When BBr3 adsorbed on α-cristobalite SiO2(101) with 4.9 single silanols per nm² (coverage 0.61 per nm², intact) is calculated with HSE06-D3//r²SCAN+rVV10 (remark: the same calculation in r2SCAN+rVV10 missed its lab check), the adsorption energy (negative if bound) is -0.92 eV.

We ran RPBE-D3//r²SCAN+rVV10 on NiCp2 adsorbed on bare Si(100), with buckled dimers (p(2×2)) (coverage 0.85 per nm², intact) (remark: the same calculation in r2SCAN+rVV10 missed its lab check; partly dissociated, with a bond stretched by over 18%) and found that its adsorption energy (negative if bound) is -2.44 eV.

We ran rev-vdW-DF2//r²SCAN+rVV10 on SiHMe3 adsorbed on hydroxylated monoclinic HfO2(-111), with 2.3 terminal OH, 2.3 bridging OH and 2.3 H2O per nm² (undissociated, 0.76 molecules/nm²) (remark: not checked against measurements) and found that its adsorption energy (negative if bound) is -0.56 eV.

When H2S on amorphous Al2O3 bearing 7.2 nm⁻² F (undissociated, 0.90 molecules/nm²) is calculated with rev-vdW-DF2//r²SCAN+rVV10 (remark: not checked against measurements; one small patch, and a learned potential made the glass; the surface is metastable, as it has a lower form; a bond of the surface opens), the adsorption energy (negative if bound) is -0.86 eV.